Simulation summary

Formula	Functional	Remark	Result
hexagonal Cd(10$\bar{1}$1) on a cubic CdSe(110) substrate	r²SCAN+rVV10	this method failed a lab check: work of separation	W$_{sep}$ 0.78 J/m²
β-Al0.25Ga1.75O3/β-Ga2O3 on β-Al0.75Ga1.25O3(010)	a dielectric-dependent hybrid with spin–orbit coupling	-	E$_{c}$(second layer) - E$_{c}$(first layer) -0.245 eV; calculated bandgap of the first layer 5.424 eV; calculated bandgap of the second layer 5.204 eV
interface between Be and 3C-SiC(110)	r²SCAN with HSE06 band edges	this method failed its lab check	n-type SBH 0.19 eV; p-type SBH 2.03 eV
trigonal PtSe$_{2}$(0001) on a tetragonal ZnSiAs$_{2}$(110) substrate	r²SCAN+rVV10	this method failed a lab check: work of separation	W$_{sep}$ 0.27 J/m²
La$_{2}$O$_{3}$(0001)/CuAu(101) interface	r²SCAN+rVV10	-	vertical distance across the interface 2.34 angstrom
hexagonal Lu(0001) on a monoclinic ZrO$_{2}$(110) substrate	r²SCAN+rVV10	-	shortest distance across the interface 2.10 angstrom; interface dipole barrier 1.27 eV
trigonal Sb$_{2}$Te(0001) on a rhombohedral CaPtF$_{6}$(01$\bar{1}$2) substrate	r²SCAN+rVV10	this method failed a lab check: work of separation	W$_{sep}$ 0.18 J/m²
SrZr$_{x}$Sn$_{1-x}$O$_{3}$ (x = 0.5)–PbSnO$_{3}$ heterointerface grown on LaLuO$_{3}$(001)	a dielectric-dependent hybrid with spin–orbit coupling	this method failed a lab check: barrier for electrons	E$_{c}$(second layer) - E$_{c}$(first layer) -2.374 eV